Calculated properties

r2SCAN+rVV10//rev-vdW-DF2 run on Ir(CH2CHCH2)(CO)3* → Ir(CH2CCH2)(CO)3* + H* on Ir(211) already carrying 7.7 × 10¹⁴ CO/cm², surface cell area 1.82 nm² (remark: the same calculation in rev-vdW-DF2 missed its lab check on clean surfaces' barriers; an adsorbed state may be short-lived; it may split as it lands) finished: intrinsic activation energy of the surface step, from the adsorbed reactant = 0.14 eV
r2SCAN+rVV10//rev-vdW-DF2 run on sublimation Tl4(OtBu)4(s) → Tl4(OtBu)4(g), molecular crystal, SG P-43n, 8 f.u./primitive cell (remark: the same calculation in rev-vdW-DF2 missed its lab check on differences between like compounds) finished: static energy of sublimation ΔE_sub, phonons and molecular vibrations excluded = 121.3 kJ/mol, enthalpy of sublimation at 298 K, estimated as the static sublimation energy minus 2RT = 116.3 kJ/mol
RPBE on rescaled r2SCAN geometries run on NbAl3 (I4/mmm), S trapped at a vacancy of Nb, S next to 8 Al (remark: not checked against measurements) finished: interstitial S–vacancy binding energy without zero-point correction (positive = attractive) = 3.87 eV, S–vacancy binding energy (relative to interstitial S, positive for attraction, with r2SCAN ZPE correction) = 3.90 eV
r2SCAN meta-GGA run on amorphous In2O3, In atom (with a share of the trapped electrons; neighbours O at 2.12, 2.13, 2.19 and 2.38 Å; nearest metal In at 2.77 Å; 4.03 Å from the defect) at interstitial H (charge -1; as a hydroxyl; nearest metals In at 2.7 Å, In at 2.8 Å, In at 2.9 Å, In at 3.2 Å and In at 3.7 Å) (remark: not checked against measurements; a learned potential made the glass; metals trap two of the electrons, and in HSE06 such forms are almost never as stable as charge +1; without the cell's charged background, about 0.2 eV higher per unit of positive charge; with the core hole its sign may differ) finished: initial-state In 1s binding energy relative to the average for indium in the defect-free film = 0.47 eV, initial-state indium 1s core-electron binding energy minus that of the same atom without the defect = 0.73 eV
HISS run on C on Si's site with added H near the interface of pseudomorphic Si0.75Ge0.25 on Si(001), z = 3.4 Å into Si0.75Ge0.25, with z = 0 at interface 1 (remark: one site in one model; the same calculation in HSE06 missed its lab check) finished: +1/0 CTL relative to the Si0.75Ge0.25 VBM = 0.04 eV, 0/-1 CTL relative to the Si0.75Ge0.25 VBM = 1.06 eV
r2SCAN+rVV10 run on non-crystalline LaAlO3, reaction La-O + H2 → La-H + H-O of one molecule with one La-O bond, representative La–O bond of 2.5 Å, attacked La 8-coordinated by O, leaving O bonded to 1 Al and 3 La at 92°, 98° and 104° to the bond, transition state (remark: a learned potential made the glass; other bonds change too; leaves out any barrier to the bond's final parting) finished: imaginary frequency (rest of the glass fixed) = 521 cm^-1, La–O distance (attacked atom to leaving atom) = 2.66 Å, distance between the attacked La and the attacking H of the molecule = 2.62 Å, distance between the attacking H of the molecule and the transferred H = 1.83 Å, interatomic distance between the departing O and the migrating H = 0.98 Å
r2SCAN ΔSCF run on amorphous indium gallium zinc oxide with an atomic ratio of In:Ga:Zn = 1:2:1, metal with a share of the trapped electrons at an O vacancy holding one H (charge -1; with two electrons trapped on metals) (remark: not checked against measurements; a learned potential made the glass; without the cell's charged background, about 0.2 eV higher per unit of positive charge; some sites may ionize in a larger cell; most sites are probably less stable than at charge +1) finished: average Zn 2p chemical shift at 7 zinc sites from the mean zinc binding energy in the defect-free film = -0.21 eV, lowest Zn 2p binding energy shift among 7 Zn sites with respect to the Zn average in the defect-free film = -0.53 eV, Zn 2p core-level binding energy shift relative to the Zn average in the defect-free film (maximum over 7 sites where the atom is Zn) = 0.10 eV
r2SCAN on r2SCAN+rVV10 geometries run on amorphous Zn2SiO4, reaction Si-O + H2 → Si-H + H-O of one molecule with one Si-O bond, at one 1.6 Å bond picked for a low transition state, with the attacked Si bonded to 4 O, and the leaving O to 1 Si and 1 Zn at an angle of 109° to the bond (remark: barely checked against measurements; a learned potential made the glass; probably about 0.2 eV too low, to judge by coupled cluster on molecules; the search is unsure in glasses with a metal; reducing the cations instead may be far more favourable; the highest of 2 saddles; includes the molecule's move from another atom, where it may react more easily; a higher saddle may lie on the way) finished: E_act with respect to the molecule's most favorable state next to the bond = 1.23 eV